First-principles data

Within DFT (PBE), In3GaSe4 (I-42m) (remark: without LO-TO splitting) is found to have a maximum zone-center phonon frequency (no LO-TO splitting) of 244 cm^-1.
ScAlO3 (scandium orthoaluminate) (No. 140) was studied in SevenNet-0 (machine-learned potential) (remark: without LO-TO splitting), where its maximum zone-center phonon frequency (no LO-TO splitting) equals 904 cm^-1.
Within MACE-MPA-0 (machine-learned potential), AgAs2NiSr (No. 119) (biaxially strained by -1% in the (001) plane) (remark: without LO-TO splitting) is found to have a maximum zone-center phonon frequency (no LO-TO splitting) of 187 cm^-1.
Within PET-MAD-S 1.6 (machine-learned potential), HfO4W (No. 4) (remark: without LO-TO splitting) is found to have a maximum zone-center phonon frequency (no LO-TO splitting) of 711 cm^-1.
TiGe (F-43m) was studied in SevenNet-0 (machine-learned potential) (remark: without LO-TO splitting), where its maximum zone-center phonon frequency (no LO-TO splitting) equals 260 cm^-1.
Within DFT (PBEsol), Al2As3Ga (No. 119) (remark: without LO-TO splitting) is found to have a maximum zone-center phonon frequency (no LO-TO splitting) of 383 cm^-1.
NiAs-type MnSe (P63/mmc) (+2% biaxial strain in the (0001) plane, other dimensions held) was studied in PET-OMat-S (machine-learned potential) (remark: without LO-TO splitting), where its maximum zone-center phonon frequency (no LO-TO splitting) equals 193 cm^-1.
C2HfSi (No. 115) was studied in DFT-LDA (remark: without LO-TO splitting), where its maximum zone-center phonon frequency (no LO-TO splitting) equals 759 cm^-1.
AgW (No. 221) was studied in EAM (force field) (remark: without LO-TO splitting), where its maximum zone-center phonon frequency (no LO-TO splitting) equals 193 cm^-1.
C2HfTa (No. 187) was studied in PET-OMat-S (machine-learned potential) (remark: without LO-TO splitting), where its maximum zone-center phonon frequency (no LO-TO splitting) equals 648 cm^-1.
In experiments on unstrained TiO2 (rutile, P42/mnm), the highest zone-centre phonon is 826 cm⁻¹ (B2g, highest Raman-active mode). Within r2SCAN meta-GGA, rutile titanium(IV) oxide ((100)-plane biaxial strain: +3%, cell clamped out of plane) (remark: without LO-TO splitting) is found to have a maximum zone-center phonon frequency (no LO-TO splitting) of 745 cm^-1.
Within DFT (PBE), elpasolite Cs2LiYCl6 (Fm-3m) (remark: without LO-TO splitting) is found to have a maximum zone-center phonon frequency (no LO-TO splitting) of 267 cm^-1.
Within DFT (PBEsol), Ag2HgSiTe4 (No. 121) (remark: without LO-TO splitting) is found to have a maximum zone-center phonon frequency (no LO-TO splitting) of 339 cm^-1.
C3Si2 (No. 119) (under uniaxial strain of -2.4% in the [001] direction) was studied in DFT (PBEsol) (remark: without LO-TO splitting), where its maximum zone-center phonon frequency (no LO-TO splitting) equals 1021 cm^-1.
Within RPBE, hcp gold (No. 194) (remark: without LO-TO splitting) is found to have a maximum zone-center phonon frequency (no LO-TO splitting) of 121 cm^-1.
Within DFT-LDA, Ge7Pb (No. 25) (remark: without LO-TO splitting) is found to have a maximum zone-center phonon frequency (no LO-TO splitting) of 281 cm^-1.